β-trisilicon tetranitride, neutral Si vacancy, N-rich environment, 28 atoms per supercell by BLYP (remark: doubtful: it includes the strain energy of another functional's geometry) → defect formation enthalpy ΔH<sub>f</sub> 7.9 eV
LaYNb<sub>2</sub>O<sub>8</sub> (C2, monoclinic), neutral O vacancy (site 1 of 4), 24-site supercell, all Δμ = 0 relative to the elemental phases by GGA-PBEsol → defect formation enthalpy ΔH<sub>f</sub> 5.8 eV
In<sub>4</sub>GaAs<sub>2</sub>Sb<sub>3</sub> (Cm, monoclinic), neutral In vacancy (site 4 of 4), 30-site supercell, all Δμ = 0 relative to the elemental phases by GGA-PBEsol (remark: doubtful) → defect formation enthalpy ΔH<sub>f</sub> 1.9 eV
GeBi3SbTe7 (P3m1), neutral O interstitial, 36-atom cell, from the pure elements by DFT-LDA (remark: doubtful: it includes the strain energy of another functional's geometry) → defect formation enthalpy ΔH<sub>f</sub> -1.1 eV
PbSi<sub>3</sub>O<sub>8</sub> (C2, monoclinic), neutral F interstitial defect, 24-site supercell, all Δμ = 0 relative to the elemental phases by GGA-PBE (remark: doubtful: it includes the strain energy of another functional's geometry) → defect formation enthalpy ΔH<sub>f</sub> 0.1 eV
InGa<sub>2</sub>Al<sub>3</sub>N<sub>6</sub> (Cm, monoclinic), neutral N vacancy (site 2 of 6), 36-site supercell, all Δμ = 0 relative to the elemental phases by r²SCAN+D3(BJ) (remark: doubtful: it includes the strain energy of another functional's geometry) → defect formation enthalpy ΔH<sub>f</sub> 5.1 eV
ordered Ga<sub>0.25</sub>Al<sub>0.75</sub>N (Pm, monoclinic), neutral N vacancy (site 1 of 4), 32-site supercell, all Δμ = 0 relative to the elemental phases by GGA-PBEsol → defect formation enthalpy ΔH<sub>f</sub> 5.5 eV
Li<sub>7</sub>Sn<sub>2</sub> (Cmmm, orthorhombic), neutral Li vacancy (site 1 of 6), Sn-rich environment, 36 atoms per supercell by PET-OMat-S (machine-learned potential) → defect formation enthalpy ΔH<sub>f</sub> 0.3 eV
Al6Sb5As (Pm), neutral Sb vacancy (site 4 of 5), 24-atom cell, from the pure elements by GGA-PBEsol → defect formation enthalpy ΔH<sub>f</sub> 3.1 eV
GeBi2Te4, neutral Bi-on-Te antisite (next to 3 Ge) in a sheet, under +1% of biaxial strain in its plane, 28-atom cell, from the pure elements by vdW-DF-C09 (remark: doubtful: it includes the strain energy of another functional's geometry) → defect formation enthalpy ΔH<sub>f</sub> 1.0 eV
PbMgSeTe (R3m, rhombohedral), neutral Te vacancy, 28-site supercell, all Δμ = 0 relative to the elemental phases by GGA-PBEsol → defect formation enthalpy ΔH<sub>f</sub> 1.8 eV
ordered W<sub>0.5</sub>Mo<sub>0.5</sub>Si (P-6m2, hexagonal), neutral antisite Si on the W sublattice, 36-site supercell, all Δμ = 0 relative to the elemental phases by PET-OMat-S (machine-learned potential) → defect formation enthalpy ΔH<sub>f</sub> 2.2 eV